Computed values

compound & functional & remark & result \\
\hline
R-3m PtCoO2(0001) on Fm-3m Mg2Sn(111) & r2SCAN+rVV10 & this method failed a lab check: work of separation & ideal work of separation 3.58 J m-2 \\
P-62m Pd2Si(11-21) on I4/mcm Mo5Si3(101) & r2SCAN+rVV10 & - & ideal work of separation 3.80 J m-2; shortest interfacial contact distance 2.48 angstrom; work function of the film minus that of the substrate 0.82 eV \\